compound & symmetry & case & theory & remark & ionization potential [eV] \\
\hline
Ga$_2$SSe & No. 12 & freestanding sheet, thickness 1 layer & r2SCAN+rVV10 & - & 6.21 \\
Al$_3$SSe$_2$ & - & freestanding sheet & HSE06@PBE & - & 6.32 \\
Al$_4$As$_5$Ga (010) surface & No. 8 & film thickness 8.0 Å & r2SCAN & - & 5.58 \\
AsGa$_2$N (010) surface & No. 8 & film thickness 16.0 Å & PBE & - & 5.14 \\
tungsten disulfide & - & neutral vacancy on the W sublattice in a sheet, +1.2% in-plane biaxial strain, 36-atom supercell & HSEsol & - & 6.14 \\
Al$_2$GaN$_3$ (100) surface & No. 36 & film thickness 4.7 Å & HSE06@PBE & - & 6.32 \\
α-lithium aluminate (11-20) surface & - & film thickness 7.1 Å & HSE06@PBE & - & 7.01 \\
Hf$_4$S$_5$Se$_3$ & No. 8 & freestanding sheet, N = 2 layers & BLYP & doubtful & 5.62 \\